First-principles data

Task: estimate the r²SCAN result for a Na substitutional on In (Na_In) in IGZO (R3m).
Answer: Bader charge of the Na atom (defect charge 0) 0.86 e and Bader charge of the Na atom (defect charge -2) 0.86 e